the aqueous cleavage of the Si-O bond of SiH2(OH)-OSiH3 (a cluster model of hydrogen silsesquioxane) by HF, 3 further explicit waters, etchant at 1 mol/L, associative path by LC-ωPBE-D3(BJ)/SMD//B3LYP-D4 (remark: this method missed its lab check; in ωB97M-V/SMD it lies below a neighboring minimum, so is no barrier from that side) => G_rel of the 2nd TS (H transfer, 25 °C, reference: reactants at infinite separation) 33.3 kJ/mol, Gibbs free energy of TS3 (Si-O bond cleavage) relative to the separated reactants at 25 °C 34.0 kJ/mol